DFT results

[r2SCAN+rVV10] TiGeCl6 (space group R3): magnetic moment = 0.00 μB/atom
[r2SCAN+rVV10] Ca2GeS4 (space group Pnma): magnetic moment = 0.00 μB/atom
[r2SCAN] Co2Fe2Ca (space group I4/mmm): magnetic moment = 1.69 μB/atom
[r2SCAN] Ba4ZrO6 (space group R-3c): magnetic moment = 0.00 μB/atom
[r2SCAN+rVV10] Ge2SiI6 (space group R-3): magnetic moment = 0.00 μB/atom
[r2SCANh] TaTiBaTlO6 (space group R3m): magnetic moment = 0.00 μB/atom
[r2SCAN] CoSi3 (space group P-3m1): magnetic moment = 0.00 μB/atom
[r2SCAN+rVV10] In2BiS4 (space group P4/nnc): magnetic moment = 0.00 μB/atom
[r2SCAN+rVV10] Sc5As4Se (space group I4/m): magnetic moment = 0.00 μB/atom
[r2SCAN] PdLi2As (space group F-43m): magnetic moment = 0.00 μB/atom
[r2SCAN+rVV10] YTlTe4 (space group P4/nbm): magnetic moment = 0.00 μB/atom
[HSE06] PbRa2 (space group Fm-3m): magnetic moment = 0.00 μB/atom
[r2SCAN] AgGaSi2As4 (space group I-4): magnetic moment = 0.00 μB/atom
[r2SCAN] CuSrLiSiS4 (space group Pc): magnetic moment = 0.00 μB/atom
[r2SCAN] tetragonal trizinc diphosphide: magnetic moment = 0.00 μB/atom
[HSE06+D3] SrLi2GeTe4 (space group I-42m): magnetic moment = 0.00 μB/atom